Calculated properties

1. Sr2V(PO4)3 (C2/c): r²SCAN shifted to the HSE06 gap calculated absorption threshold measured from the band-gap energy 0.10 eV, E_onset (direct absorption, α = 10/μm) 2.44 eV, coefficient of direct absorption for 589 nm light 0.00 per μm, photovoltaic efficiency limit of a 0.5 μm film from direct optical transitions 16.3 %
2. ordered BaTe0.5Se0.5 (P4/mmm): r²SCAN+rVV10 shifted to the HSE06 gap calculated absorption threshold measured from the band-gap energy 0.30 eV, E_onset (direct absorption, α = 10/μm) 2.98 eV, coefficient of direct absorption for 589 nm light 0.00 per μm, photovoltaic efficiency limit of a 0.5 μm film from direct optical transitions 8.3 %
3. SrMnZrN3 (P21/m): r²SCAN shifted to the HSE06 gap calculated absorption threshold measured from the band-gap energy 0.78 eV, E_onset (direct absorption, α = 10/μm) 2.16 eV, coefficient of direct absorption for 589 nm light 5.1 per μm, photovoltaic efficiency limit of a 0.5 μm film from direct optical transitions 18.2 %
4. Mg2V3O8 (C2/m): r²SCAN+U shifted to the HSE06 gap calculated absorption threshold measured from the band-gap energy 0.49 eV, E_onset (direct absorption, α = 10/μm) 2.91 eV, coefficient of direct absorption for 589 nm light 0.00 per μm, photovoltaic efficiency limit of a 0.5 μm film from direct optical transitions 8.0 %
5. KAcPo2 (R-3m): r²SCAN shifted to the HSE06 gap with spin–orbit coupling calculated absorption threshold measured from the band-gap energy 0.47 eV, E_onset (direct absorption, α = 10/μm) 2.16 eV, coefficient of direct absorption for 589 nm light 8.0 per μm, photovoltaic efficiency limit of a 0.5 μm film from direct optical transitions 16.7 %
6. Cs3K2P4 (C2/m): r²SCAN+rVV10 shifted to the HSE06 gap calculated absorption threshold measured from the band-gap energy 0.30 eV, E_onset (direct absorption, α = 10/μm) 0.90 eV, coefficient of direct absorption for 589 nm light 5.4 per μm, photovoltaic efficiency limit of a 0.5 μm film from direct optical transitions 15.5 %
7. FeAsP (P2/m): r²SCAN shifted to the HSE06 gap calculated absorption threshold measured from the band-gap energy 0.56 eV, E_onset (direct absorption, α = 10/μm) 2.13 eV, coefficient of direct absorption for 589 nm light 8.9 per μm, photovoltaic efficiency limit of a 0.5 μm film from direct optical transitions 16.9 %
8. CsCoRuF6 (P-1): r²SCAN+U shifted to the HSE06 gap calculated absorption threshold measured from the band-gap energy 0.38 eV, E_onset (direct absorption, α = 10/μm) 4.59 eV, coefficient of direct absorption for 589 nm light 0.00 per μm, photovoltaic efficiency limit of a 0.5 μm film from direct optical transitions 2.7 %
9. MgInTiCl6 (Cc): r²SCAN+U+rVV10 shifted to the HSE06 gap calculated absorption threshold measured from the band-gap energy 0.11 eV, E_onset (direct absorption, α = 10/μm) 3.19 eV, coefficient of direct absorption for 589 nm light 0.00 per μm, photovoltaic efficiency limit of a 0.5 μm film from direct optical transitions 8.8 %
10. Zn2Pd3O8 (C2/m): r²SCAN shifted to the HSE06 gap calculated absorption threshold measured from the band-gap energy 0.18 eV, E_onset (direct absorption, α = 10/μm) 2.98 eV, coefficient of direct absorption for 589 nm light 0.00 per μm, photovoltaic efficiency limit of a 0.5 μm film from direct optical transitions 8.2 %
11. Cs5AgI4 (I4/mmm): r²SCAN+rVV10 shifted to the HSE06 gap calculated absorption threshold measured from the band-gap energy 0.00 eV, E_onset (direct absorption, α = 10/μm) 2.97 eV, coefficient of direct absorption for 589 nm light 3.9 per μm, photovoltaic efficiency limit of a 0.5 μm film from direct optical transitions 20.7 %
12. BaCe2CoS5 (I4/mcm): r²SCAN shifted to the HSE06 gap calculated absorption threshold measured from the band-gap energy 0.02 eV, E_onset (direct absorption, α = 10/μm) 2.36 eV, coefficient of direct absorption for 589 nm light 0.00 per μm, photovoltaic efficiency limit of a 0.5 μm film from direct optical transitions 15.8 %
13. SrPt4As6 (C2/c): r²SCAN shifted to the HSE06 gap calculated absorption threshold measured from the band-gap energy 0.33 eV, E_onset (direct absorption, α = 10/μm) 1.37 eV, coefficient of direct absorption for 589 nm light 33 per μm, photovoltaic efficiency limit of a 0.5 μm film from direct optical transitions 9.6 %
14. Zn3GaAlSe6 (R3): r²SCAN shifted to the HSE06 gap calculated absorption threshold measured from the band-gap energy 0.09 eV, E_onset (direct absorption, α = 10/μm) 3.72 eV, coefficient of direct absorption for 589 nm light 0.00 per μm, photovoltaic efficiency limit of a 0.5 μm film from direct optical transitions 9.2 %
15. Ba2FeScAsO3 (P4/nmm): r²SCAN shifted to the HSE06 gap calculated absorption threshold measured from the band-gap energy 0.03 eV, E_onset (direct absorption, α = 10/μm) 2.23 eV, coefficient of direct absorption for 589 nm light 7.3 per μm, photovoltaic efficiency limit of a 0.5 μm film from direct optical transitions 31.2 %
16. Ca2SnSe3 (P-3m1): r²SCAN+rVV10 shifted to the HSE06 gap calculated absorption threshold measured from the band-gap energy 0.45 eV, E_onset (direct absorption, α = 10/μm) 3.08 eV, coefficient of direct absorption for 589 nm light 0.59 per μm, photovoltaic efficiency limit of a 0.5 μm film from direct optical transitions 16.3 %